Computed values

Formula & Symmetry & Theory & Result \\
\hline
Ga$_{3}$IrMg$_{3}$Ge$_{2}$ & No. 189 & r2SCAN & Ir–Ga nearest-neighbor distance 2.58 Å; Ga–Ge nearest-neighbor distance 2.62 Å; Mg–Ir nearest-neighbor distance 2.70 Å \\
CuPbRbS$_{2}$ & No. 13 & r2SCAN+rVV10 & band center ε_3d − E$_{VBM}$ of occupied Cu states -2.27 eV; 3p orbital population per S atom (occupied states) 4.9; band center ε_3p − E$_{VBM}$ of occupied S states -2.46 eV \\
Al$_{2}$Ba$_{3}$Se$_{6}$ & No. 15 & r2SCAN+rVV10 & electron effective mass m* 1.20 m_e \\
C8H30N4O12P4 & P-1 & HSE06 & calculated smallest direct band-gap energy E$_{g}$,dir 7.64 eV; calculated E$_{gap}$ with SO coupling 7.64 eV \\
In$_{2}$NiMg & No. 63 & r2SCAN & magnitude of C$_{Q}$(Ni) 3.14 MHz; highest pure quadrupole resonance frequency of nickel 1.63 MHz; electric field gradient V$_{zz}$ at In 6.46 ×10²¹ V/m²; electric field gradient asymmetry η at the indium nucleus 0.50; magnitude of C$_{Q}$(In) 121 MHz; highest pure quadrupole resonance frequency of indium 19.7 MHz \\
CuBa$_{2}$Si$_{2}$O$_{7}$ & No. 15 & r2SCAN shifted to the HSE06 gap & photon energy at which the direct absorption coefficient reaches 1 μm⁻¹ 3.97 eV; calculated absorption onset energy minus bandgap 0.05 eV; photon energy at which the direct absorption coefficient reaches 10 μm⁻¹ 4.03 eV; absorption coefficient at 589 nm from direct transitions 0.00 per μm; η$_{max}$ of an ideal 0.5 μm thick solar cell (direct transitions only) 0.0 % \\
CuFe$_{3}$Zr$_{2}$ & No. 194 & r2SCAN & Drude plasma frequency 2.20 eV; Fermi velocity v$_{F}$ (rms) 2.01 ×10⁵ m/s; ρ$_{0}$ × λ 22.7 ×10⁻¹⁶ Ω m²; minimum plasma energy ħω_p 2.16 eV; maximum plasma frequency 2.23 eV; resistivity scaling figure of merit ρλ for the best axis 19.1 ×10⁻¹⁶ Ω m² \\
Zn$_{4}$AgBa$_{2}$Ge$_{3}$ & No. 115 & r2SCAN & mean Bader basin volume V$_{Bader}$ of Ba 25.7 Å3; mean Bader basin volume V$_{Bader}$ of Ag 22.5 Å3; mean Bader basin volume V$_{Bader}$ of Zn 17.1 Å3; mean Bader basin volume V$_{Bader}$ of Ge 25.2 Å3 \\
BaPd4SnAs2 & P4/mmm & r2SCAN & absorptive part of the interband relative permittivity at 0.5 eV 46; absorptive part of the interband relative permittivity at 0.75 eV 30; absorptive part of the interband relative permittivity at 1 eV 37; absorptive part of the interband relative permittivity at 1.25 eV 35; absorptive part of the interband relative permittivity at 1.5 eV 17; absorptive part of the interband relative permittivity at 2 eV 8.8 \\
ErRuGa3 & Pm-3m & r2SCAN & Drude plasma frequency 3.65 eV; Fermi velocity v$_{F}$ (rms) 5.20 ×10⁵ m/s; ρ$_{0}$ × λ 20.5 ×10⁻¹⁶ Ω m² \\
Sn$_{3}$Ta$_{12}$Sb & No. 47 & r2SCAN & Drude plasma frequency 3.29 eV; Fermi velocity v$_{F}$ (rms) 2.70 ×10⁵ m/s; ρ$_{0}$ × λ 14.4 ×10⁻¹⁶ Ω m²; minimum plasma energy ħω_p 3.25 eV; maximum plasma frequency 3.34 eV; resistivity scaling figure of merit ρλ for the best axis 14.0 ×10⁻¹⁶ Ω m² \\
CdNaBr$_{3}$ & No. 148 & r2SCAN+rVV10 & electron effective mass m* 0.34 m_e \\